Computed values

Task: estimate the r2SCAN meta-GGA result for ThRhAs (P63mc).
Answer: formation energy -1.31 eV per atom

Task: estimate the r2SCAN+U result for Mn2TiVO6 (No. 1).
Answer: formation energy -2.58 eV per atom

Task: estimate the r2SCAN+U fit to orders, Monte Carlo result for Cr2O3 (R-3c) (transition: Néel).
Answer: Néel temperature by the fit to orders 203 K
When Cr2O3 (R-3c) is measured, the Néel temperature is 310 K (approximate, transition poorly defined).

Q: What does HSE06 hybrid DFT give for KPN2 (No. 122)?
A: The calculated band gap is 5.27 eV.

Task: estimate the r2SCAN meta-GGA result for Lu2Fe3Al (No. 194).
Answer: volume 16.4 Å³ per atom

Task: estimate the r2SCAN meta-GGA result for ZrMnPd2 (No. 225).
Answer: bulk modulus 144 GPa

Q: What does r2SCANh give for CsNaMoO4 (No. 9)?
A: The formation energy is -2.21 eV per atom.

Task: estimate the GGA-PBE result for NaO3 (sodium ozonide) (No. 44).
Answer: density 2.07 g/cm³, energy above competing phases 6 meV/atom and cohesive energy 3.20 eV/atom

Task: estimate the r2SCAN+rVV10 result for wurtz-stannite Ag2HgGeS4 (No. 31).
Answer: formation energy -0.28 eV per atom

Task: estimate the GGA-PBE result for TiCl3 (titanium trichloride) (No. 155).
Answer: density 2.56 g/cm³ and cohesive energy 4.00 eV/atom
As measured, TiCl3 (phase not stated) has a density of 2.66 g/cm³ (298 K) and a cohesive energy of 3.93 eV per atom (heats of formation).

Q: What does r2SCAN+rVV10 give for NpB2O6 (No. 5) (remark: the magnetic order is undecided)?
A: The net magnetic moment is 0.00 μB per atom.

Task: estimate the r2SCAN meta-GGA result for LiCuFe2Te2S2 (No. 17).
Answer: calculated least direct gap 0.47 eV

Task: estimate the r2SCAN meta-GGA result for Rb3NaO (P63/mmc).
Answer: density 1.95 g/cm³, energy above competing phases 100 meV/atom and cohesive energy 1.87 eV/atom

Q: What does HSE06 hybrid DFT give for PtAl2I8 (No. 12)?
A: The calculated band gap is 2.56 eV.

Task: estimate the HSE06 hybrid DFT result for K6F7 (P-1).
Answer: calculated band gap 3.21 eV

Task: estimate the RPBE against the same mixture result for Ca2BiF7 (No. 44) (compare: mixture).
Answer: energy in RPBE above the mixture of its competing phases 88 meV per atom